Calculated properties

| compound | case | method | remark | O K-edge absorption onset shift relative to the same atom without the defect [eV] | change in oxygen K-edge X-ray absorption centroid energy from that of the same atom without the defect [eV] |
|---|---|---|---|---|---|
| InGaZnO₄ in a low-density amorphous state at 5.53 g/cm³ | O atom (of a hydroxyl; neighbours Zn at 2.03 Å (which has 4 O), Zn at 2.05 Å (4 O), In at 2.47 Å (6 O); H at 0.968 Å; 0.97 Å from the defect) at interstitial H (charge +1; as a hydroxyl; nearest metals Zn at 2.5 Å, Zn at 2.5 Å, In at 2.8 Å, Zn at 3.4 Å and In at 3.5 Å) | r²SCAN with a full core hole | such values missed their lab check; a learned potential made the glass | 1.59 | 0.75 |